chalcopyrite AgInS2 (I-42d) | r2SCAN | calculated Eg (direct): 0.78 eV; vs lab value: band gap = 1.87 eV (chalcopyrite, direct)
Al2SnO5 (C2/c) | r²SCAN+rVV10 | calculated Eg (direct): 4.16 eV
NiAl3SiN5 (Pmna) | r2SCAN | calculated Eg (direct): 0.67 eV
lanthanum platinum oxide (La2PtO5) (C2/c) | r2SCAN | calculated Eg (direct): 1.58 eV
copper nickel tungsten sulfide (Cu2NiWS5) (Ibam) | r²SCAN+rVV10 | calculated Eg (direct): 0.90 eV
Ag3VO4 (silver orthovanadate) (Pna2_1) | HSEsol | calculated Eg (direct): 1.90 eV | calculated density: 6.52 g/cc | formation energy with respect to competing phases: 45 meV per atom
MgSiO3 (magnesium metasilicate) (C2/m) | r2SCAN | calculated Eg (direct): 5.66 eV; vs lab value: MgSiO3 (enstatite, Pbca): band gap = 8.8 eV (300 K, normal-incidence specular reflectance)
B17C5 (P1) | HSE06 | calculated Eg (direct): 4.17 eV